First-principles data

compound  space group  case  functional  result
Ca2CeO4  Pbam  -  r²SCAN  shear modulus 55 GPa; Young's modulus 143 GPa
TiIrGe  Pnma, No. 62  -  r²SCAN  formation energy -0.78 eV/atom
Rb<sub>3</sub>Ta(O<sub>2</sub>)<sub>4</sub>  I-42m, No. 121  -  at 1064 nm, r²SCAN carried to HSE06's gap by Miller's rule  largest d for like polarisations at 1064 nm 0.53 pm/V; powder's d at 1064 nm 0.39 pm/V; phase-matched d²/n³ at 1064 nm 0.00 pm²/V²
In<sub>2</sub>TeS<sub>4</sub>  I4/m, No. 87  -  r²SCAN with the gap of HSE06, with independent particles  highest principal long-wave refractive index 2.79; energy of the single oscillator that stands for its dispersion 4.8 eV
palmierite-type K<sub>2</sub>Sr(SO<sub>4</sub>)<sub>2</sub>  -  -  PBEsol, harmonic  lowest optical phonon at Γ (negative if imaginary) by PBEsol -43 cm⁻¹; highest phonon at Γ without the LO shift by PBEsol 1127 cm⁻¹; lowest phonon among the waves that double the cell (negative if imaginary) by PBEsol -52 cm⁻¹; most imaginary phonon (negative, or 0 if there is none) by PBEsol -52 cm⁻¹; top of the phonon spectrum by PBEsol 1178 cm⁻¹
Cu<sub>3</sub>In  P6<sub>3</sub>/mmc, No. 194  -  PBEsol  shear modulus 37 GPa; Young's modulus 101 GPa
Ba(ClO<sub>4</sub>)<sub>2</sub>  Fddd, No. 70  -  r²SCAN+rVV10, without spin-orbit coupling, over all directions  mean electron effective mass 0.77 m_e
Mg4VO5  C2/m  temperature: 300, grain: 50  Boltzmann equation in r²SCAN+U  mean width of the phonons, as a share of their frequency, at 300 K by the Boltzmann equation in r2SCAN+U 0.68 %; share of the lattice thermal conductivity that is tunnelling between modes at 300 K by the Boltzmann equation in r2SCAN+U 1.82 %
Cs2HgAlBr6  Fm-3m  -  r²SCAN+rVV10  spin polarisation of the current, negative for the minority spin 0.00 %; root-mean-square Fermi velocity 5.60 10⁵ m/s; lowest plasma frequency of any direction 2.06 eV; resistivity times mean free path 66.1 10⁻¹⁶ Ω m²; resistivity times mean free path, along the best axis 66.1 10⁻¹⁶ Ω m²; resistivity times mean free path, along the worst axis 66.1 10⁻¹⁶ Ω m²
(331)-oriented ScNi<sub>2</sub>Al surface  Fm-3m, No. 225  spin-unpolarized  r²SCAN  surface energy 1.82 J/m2
Lu3Mg2CrS8  R-3m  -  HSE06  computed band gap 2.43 eV
Co5Al4Si  P4/mmm  -  r²SCAN  mean ε2 of the transitions between bands from 800 to 2500 nm 20.7; mean absorption of a small sphere in water from 700 to 1350 nm 8.7 μm² per μm³; mean absorption of a small sphere in water from 400 to 700 nm 18.1 μm² per μm³
Mg<sub>16</sub>ZnAl<sub>12</sub>  I-43m, No. 217  -  r²SCAN  resistivity at 300 K of a square wire 8 nm wide in r2SCAN, with any correction for spin-orbit coupling 41.4 μΩ cm; Drude lifetime of the electrons at 300 K in r2SCAN, with any correction for spin-orbit coupling 12.2 fs; phonon-limited resistivity at 77 K by Ziman's formula in r2SCAN, with any correction for spin-orbit coupling 2.79 μΩ cm; plasma energy in r2SCAN, with any correction for spin-orbit coupling 4.65 eV; rise of the phonon-limited resistivity with temperature at 300 K in r2SCAN, with any correction for spin-orbit coupling 0.372 % per K; ratio of the highest to the lowest resistivity by direction in r2SCAN, with any correction for spin-orbit coupling 1.00
GaAl<sub>2</sub>N<sub>3</sub>  Cmc2<sub>1</sub>, No. 36  -  r²SCAN  lattice thermal conductivity in its best direction at 300 K by the Boltzmann equation in r2SCAN 117.89 W/(m K)
LiBeN  P2<sub>1</sub>/c, No. 14  -  G0W0 with the Bethe-Salpeter equation (from r²SCAN)  energy of the lowest direct exciton by G0W0 and the Bethe-Salpeter equation 4.62 eV; computed binding energy of the exciton that the optical gap counts 0.38 eV
Co<sub>5</sub>Si<sub>2</sub>B  I4/mcm, No. 140  -  r²SCAN+DMFT at 600 K with a fixed double counting, paramagnetic, from the conductivity under 0.5 eV  plasma energy of the conductivity under 0.5 eV by DMFT 4.17 eV
GdTiO3  Pnma  gap: own, wavelength: 193, period: 100, width: 30, height: 150  Meep, on r²SCAN+rVV10  wire-grid extinction ratio at 193 nm 24.8 dB; wire-grid transmittance at 193 nm 33 %
(001)-oriented SrAu<sub>2</sub>GeSe<sub>4</sub> surface  I222, No. 23  -  r²SCAN+rVV10  ionization energy 5.79 eV
BaSr<sub>4</sub>O<sub>5</sub>  C2/m, No. 12  -  Boltzmann equation in r²SCAN  share of the lattice thermal conductivity that is tunnelling between modes at 300 K by the Boltzmann equation in r2SCAN 8.62 %; ratio of the best direction's lattice thermal conductivity to the worst's at 300 K by the Boltzmann equation in r2SCAN 1.55; lattice thermal conductivity in r2SCAN at 300 K in the worst direction 3.23 W/(m K); mean width of the phonons, as a share of their frequency, at 300 K by the Boltzmann equation in r2SCAN 3.78 %; mean lattice thermal conductivity at 300 K by the Boltzmann equation in r2SCAN 4.16 W/(m K)
(100)-oriented TiAs surface  Fm-3m, No. 225  -  r²SCAN  surface energy 0.68 J/m2
CdI2-type SiS<sub>2</sub>  P-3m1, No. 164  -  AMSET without the carriers' screening of phonons (r²SCAN's bands fitted to HSE06's, with spin-orbit coupling)  mobility of electrons at 900 K by AMSET 21 cm²/(V s); peak power factor with electrons at 900 K by AMSET 32.3 μW/(cm K²); Seebeck coefficient with 10¹⁹ electrons per cm³ at 900 K by AMSET -489 μV/K; peak figure of merit with electrons at 900 K for an assumed lattice 1.46; mobility of electrons at 900 K by AMSET along the second-best axis 30 cm²/(V s); rate at which polar phonons scatter electrons in the pure crystal at 900 K 174.7 per ps
Ta<sub>2</sub>MnFe<sub>3</sub>  P6<sub>3</sub>/mmc, No. 194  -  r²SCAN  shear modulus 103 GPa; Young's modulus 260 GPa
(310)-oriented LiTi<sub>3</sub>O<sub>6</sub> surface  C2/c, No. 15  -  r²SCAN  surface energy 0.84 J/m2
Hf<sub>2</sub>PdSb<sub>3</sub>  P-4m2, No. 115  -  r²SCAN, with independent particles  film's extinction coefficient k at 248 nm 2.83; film's refractive index n at 248 nm 2.23